DFT results

Within r2SCAN+U, tetragonal CrHfSbO6 in P42nm is found to have a thermal-conductivity-weighted median phonon mean free path Λ_50 at 300 K (Boltzmann transport, r2SCAN with Hubbard U) of 117.0 nm and a four-phonon scattering fraction for heat-carrying modes at 300 K from the Boltzmann transport equation with r2SCAN+U of 2.9 %. monoclinic KCoMn2O6 in C2/m was studied in r2SCAN+U, where its thermal-conductivity-weighted median phonon mean free path Λ_50 at 300 K (Boltzmann transport, r2SCAN with Hubbard U) equals 28.4 nm and its four-phonon scattering fraction for heat-carrying modes at 300 K from the Boltzmann transport equation with r2SCAN+U equals 9.8 %. Within r2SCAN+U, Mg3VO4 in R-3m is found to have a thermal-conductivity-weighted median phonon mean free path Λ_50 at 300 K (Boltzmann transport, r2SCAN with Hubbard U) of 24.5 nm and a four-phonon scattering fraction for heat-carrying modes at 300 K from the Boltzmann transport equation with r2SCAN+U of 8.3 %. triclinic Tm2Cu(SO4)2(TeO3)2 in P-1 was studied in r2SCAN+U, where its thermal-conductivity-weighted median phonon mean free path Λ_50 at 300 K (Boltzmann transport, r2SCAN with Hubbard U) equals 16.9 nm and its four-phonon scattering fraction for heat-carrying modes at 300 K from the Boltzmann transport equation with r2SCAN+U equals 14.9 %. Within r2SCAN+U, triclinic Ni9O10 in P-1 is found to have a thermal-conductivity-weighted median phonon mean free path Λ_50 at 300 K (Boltzmann transport, r2SCAN with Hubbard U) of 59.2 nm and a four-phonon scattering fraction for heat-carrying modes at 300 K from the Boltzmann transport equation with r2SCAN+U of 3.0 %. orthorhombic vanadium monoxide (VO) in Pmmn was studied in r2SCAN+U, where its thermal-conductivity-weighted median phonon mean free path Λ_50 at 300 K (Boltzmann transport, r2SCAN with Hubbard U) equals 76.1 nm and its four-phonon scattering fraction for heat-carrying modes at 300 K from the Boltzmann transport equation with r2SCAN+U equals 6.2 %. K2Cu3(SeO3)4 in P-1 was studied in r2SCAN+U, where its thermal-conductivity-weighted median phonon mean free path Λ_50 at 300 K (Boltzmann transport, r2SCAN with Hubbard U) equals 10.1 nm and its four-phonon scattering fraction for heat-carrying modes at 300 K from the Boltzmann transport equation with r2SCAN+U equals 18.0 %. monoclinic Ba3Y2Cu2PtO10 in C2/m was studied in r2SCAN+U, where its thermal-conductivity-weighted median phonon mean free path Λ_50 at 300 K (Boltzmann transport, r2SCAN with Hubbard U) equals 28.0 nm and its four-phonon scattering fraction for heat-carrying modes at 300 K from the Boltzmann transport equation with r2SCAN+U equals 7.7 %. AgCuO2 in P2/m was studied in r2SCAN+U, where its thermal-conductivity-weighted median phonon mean free path Λ_50 at 300 K (Boltzmann transport, r2SCAN with Hubbard U) equals 23.5 nm and its four-phonon scattering fraction for heat-carrying modes at 300 K from the Boltzmann transport equation with r2SCAN+U equals 9.3 %. triclinic FeVO4 in P-1 was studied in r2SCAN+U, where its thermal-conductivity-weighted median phonon mean free path Λ_50 at 300 K (Boltzmann transport, r2SCAN with Hubbard U) equals 40.1 nm and its four-phonon scattering fraction for heat-carrying modes at 300 K from the Boltzmann transport equation with r2SCAN+U equals 14.6 %. MgVO2 in R-3m was studied in r2SCAN+U, where its thermal-conductivity-weighted median phonon mean free path Λ_50 at 300 K (Boltzmann transport, r2SCAN with Hubbard U) equals 29.2 nm and its four-phonon scattering fraction for heat-carrying modes at 300 K from the Boltzmann transport equation with r2SCAN+U equals 11.5 %. Within r2SCAN+U, orthorhombic Ac2Cu2O5 in Ima2 is found to have a thermal-conductivity-weighted median phonon mean free path Λ_50 at 300 K (Boltzmann transport, r2SCAN with Hubbard U) of 14.7 nm and a four-phonon scattering fraction for heat-carrying modes at 300 K from the Boltzmann transport equation with r2SCAN+U of 11.4 %.